First-principles data

r²SCAN-D4//ωB97X-D3(BJ) predicts that the gas-phase ion-pair formation e⁻ + GeH2(OMe) → GeH2⁻ + OCH3⁺ (rearranged) + e⁻ (remark: not checked against measurements) has a thermochemical threshold energy at 0 K of 8.81 eV. ωB97M-V//ωB97X-D3(BJ) gives the gas-phase EI fragmentation pathway BH(OH)2 + e⁻ → [BH(OH)]⁺ + OH + 2e⁻ (remark: not checked against measurements) a thermochemical threshold energy at 0 K of 13.22 eV. r²SCAN-D4//ωB97X-D3(BJ) gives the gas-phase dissociative ionization e⁻ + AlCpH2 → AlCpH + H⁺ + 2 e⁻ (remark: not checked against measurements) a thermochemical threshold energy at 0 K of 16.78 eV. CCSD(T)//ωB97X-D3(BJ) gives the gas-phase ion-pair formation e⁻ + Mo(NtBu)H2 → MoH2⁻ + NtBu⁺ (rearranged) + e⁻ (remark: not checked against measurements; some of this molecule's thresholds have a large triples correction) a thermochemical threshold energy at 0 K of 9.83 eV.